Sc₂SiTe₅ (P1̄), non-spin-polarized
functional: r2SCAN+rVV10
theoretical density: 5.14 g/cm³
cohesive energy per atom: 4.13 eV/atom

Cd₂Sc₂O₅ (P3̄m1)
functional: r²SCAN
theoretical density: 5.57 g/cm³
decomposition energy ΔE_d (compound minus competing phases): 126 meV atom⁻¹
cohesive energy per atom: 5.29 eV/atom

Mn4Al3Si5 (C2)
functional: r²SCAN
theoretical density: 5.12 g/cm³
decomposition energy ΔE_d (compound minus competing phases): 91 meV atom⁻¹
cohesive energy per atom: 4.13 eV/atom

rutile-type ZrO₂
functional: r2SCAN+rVV10
theoretical density: 5.33 g/cm³
cohesive energy per atom: 7.62 eV/atom
experiment: ZrO2 (phase not stated): density = 5.9 g/cm³ (ceramic, printed as specific gravity), cohesive energy = 7.573 eV per atom (heats of formation)

Cd₂BeTe₃ (P4₂/mnm)
functional: r2SCAN+rVV10
theoretical density: 5.43 g/cm³
decomposition energy ΔE_d (compound minus competing phases): 73 meV atom⁻¹
cohesive energy per atom: 2.77 eV/atom

Al₃Si₄Sb₃ (R3̄m)
functional: r2SCAN+rVV10
theoretical density: 3.86 g/cm³
decomposition energy ΔE_d (compound minus competing phases): 358 meV atom⁻¹
cohesive energy per atom: 3.67 eV/atom
DOS at the Fermi level: 0.36 per eV per atom

YVNi (P4̄m2)
functional: r²SCAN
theoretical density: 6.34 g/cm³
decomposition energy ΔE_d (compound minus competing phases): 204 meV atom⁻¹
cohesive energy per atom: 4.53 eV/atom
DOS at the Fermi level: 0.98 per eV per atom

MgBe₄Se₅ (P2₁)
functional: r2SCAN+rVV10
theoretical density: 4.05 g/cm³
cohesive energy per atom: 4.10 eV/atom

ScTi₂Mn (Immm)
functional: r²SCAN
theoretical density: 4.44 g/cm³
decomposition energy ΔE_d (compound minus competing phases): 103 meV atom⁻¹
cohesive energy per atom: 4.12 eV/atom
DOS at the Fermi level: 1.08 per eV per atom

YNiO₂ (C2/m)
functional: r2SCAN+U
theoretical density: 4.85 g/cm³

Zr₇CN₈ (C2/m)
functional: r²SCAN
theoretical density: 5.83 g/cm³
decomposition energy ΔE_d (compound minus competing phases): 83 meV atom⁻¹
cohesive energy per atom: 7.05 eV/atom

VW2 (Fmmm)
functional: r²SCAN
theoretical density: 15.41 g/cm³
cohesive energy per atom: 6.93 eV/atom
DOS at the Fermi level: 0.536 per eV per atom

CoSi₂Bi (P1̄)
functional: r2SCAN+rVV10
theoretical density: 7.25 g/cm³
decomposition energy ΔE_d (compound minus competing phases): 45 meV atom⁻¹
cohesive energy per atom: 4.56 eV/atom
DOS at the Fermi level: 0.25 per eV per atom

Sr₂MoOS₃ (P1)
functional: r²SCAN
theoretical density: 4.26 g/cm³
decomposition energy ΔE_d (compound minus competing phases): 116 meV atom⁻¹
cohesive energy per atom: 4.97 eV/atom
DOS at the Fermi level: 0.07 per eV per atom

TaSiN2H (P3m1)
functional: r2SCAN+rVV10
theoretical density: 7.41 g/cm³
decomposition energy ΔE_d (compound minus competing phases): 215 meV atom⁻¹
cohesive energy per atom: 5.87 eV/atom

BAsO3Se (R3)
functional: r2SCAN+rVV10
theoretical density: 3.31 g/cm³
decomposition energy ΔE_d (compound minus competing phases): 220 meV atom⁻¹
cohesive energy per atom: 4.83 eV/atom

CuNiPd₃Se₄ (P2₁)
functional: r²SCAN
theoretical density: 7.68 g/cm³
decomposition energy ΔE_d (compound minus competing phases): 65 meV atom⁻¹
cohesive energy per atom: 3.72 eV/atom
DOS at the Fermi level: 0.41 per eV per atom

LiCdIn₃Bi₄ (P4̄3m)
functional: r2SCAN+rVV10
theoretical density: 7.05 g/cm³
decomposition energy ΔE_d (compound minus competing phases): 9 meV atom⁻¹
cohesive energy per atom: 2.47 eV/atom
DOS at the Fermi level: 0.02 per eV per atom

Zr₅Al₃C₂ (Cmcm), non-spin-polarized
functional: r²SCAN
theoretical density: 5.39 g/cm³
cohesive energy per atom: 6.15 eV/atom
DOS at the Fermi level: 0.315 per eV per atom

LaRuF7 (P212121)
functional: r2SCAN+rVV10
theoretical density: 5.35 g/cm³
decomposition energy ΔE_d (compound minus competing phases): 3 meV atom⁻¹
cohesive energy per atom: 5.01 eV/atom

Li₇Ag₃Ga₂Sn₄ (P4̄3m)
functional: r2SCAN+rVV10
theoretical density: 5.74 g/cm³
decomposition energy ΔE_d (compound minus competing phases): 44 meV atom⁻¹
cohesive energy per atom: 2.85 eV/atom
DOS at the Fermi level: 0.21 per eV per atom

Tc(NH₃)₂O(OH)₂ (C2)
functional: r2SCAN+rVV10
theoretical density: 2.76 g/cm³
decomposition energy ΔE_d (compound minus competing phases): 39 meV atom⁻¹
cohesive energy per atom: 3.88 eV/atom

V₄ZnSi₃ (I4/mcm)
functional: r²SCAN
theoretical density: 5.60 g/cm³
decomposition energy ΔE_d (compound minus competing phases): 60 meV atom⁻¹
cohesive energy per atom: 4.73 eV/atom
DOS at the Fermi level: 0.40 per eV per atom

Cd17Br32 (R-3)
functional: r2SCAN+rVV10
theoretical density: 5.53 g/cm³
decomposition energy ΔE_d (compound minus competing phases): 143 meV atom⁻¹
cohesive energy per atom: 2.31 eV/atom

YBi2SbTe6 (P21/m)
functional: r2SCAN+rVV10
theoretical density: 6.67 g/cm³
decomposition energy ΔE_d (compound minus competing phases): 14 meV atom⁻¹
cohesive energy per atom: 3.30 eV/atom

InGaBiSb (R3m)
functional: r2SCAN+rVV10
theoretical density: 6.47 g/cm³
decomposition energy ΔE_d (compound minus competing phases): 54 meV atom⁻¹
cohesive energy per atom: 2.82 eV/atom
DOS at the Fermi level: 0.05 per eV per atom

Sc₃MgSi (P4/nmm)
functional: r²SCAN
theoretical density: 2.75 g/cm³
decomposition energy ΔE_d (compound minus competing phases): 150 meV atom⁻¹
cohesive energy per atom: 3.99 eV/atom
DOS at the Fermi level: 0.80 per eV per atom

NiSc2SbO6 (P1)
functional: r2SCAN+U+rVV10
theoretical density: 4.94 g/cm³
decomposition energy ΔE_d (compound minus competing phases): 50 meV atom⁻¹

BaAlO2(O2) (P-1)
functional: r²SCAN
theoretical density: 4.04 g/cm³
decomposition energy ΔE_d (compound minus competing phases): 49 meV atom⁻¹

NiCr₂ZrO₆ (R3)
functional: r2SCAN+U
theoretical density: 5.51 g/cm³
decomposition energy ΔE_d (compound minus competing phases): 60 meV atom⁻¹

NaCo₂O₄ (P2₁/m)
functional: r2SCAN+U
theoretical density: 4.49 g/cm³

W₃Al (Pm3̄n)
functional: r²SCAN
theoretical density: 15.66 g/cm³
decomposition energy ΔE_d (compound minus competing phases): -13 meV atom⁻¹
cohesive energy per atom: 6.97 eV/atom
DOS at the Fermi level: 0.39 per eV per atom